DFT results

When Pt3Te4(0001) on a monoclinic HfO2(10-1) substrate is calculated with r²SCAN+rVV10 (remark: this method failed a lab check: work of separation), the work of separation is 0.509 J/m².
We ran r2SCAN meta-GGA on the (10-10) surface of hexagonal intermetallic ThTa3Ni2 (space group #191) (no spin) and found that its surface energy is 2.05 J/m2.
We ran r²SCAN+rVV10 on Fm-3m ThP(100) on Fm-3m PaAs(100) and found that its work of separation is 2.48 J/m², its shortest distance across is 2.84 Å and its contact potential is -0.357 eV.
We ran r²SCAN+rVV10 with HSE06 band edges on BiO2(11-1) with a monoclinic ZrO2(11-1) overlayer and found that its valence offset (film less substrate) is -0.108 eV and its conduction offset (film less substrate) is 2.78 eV.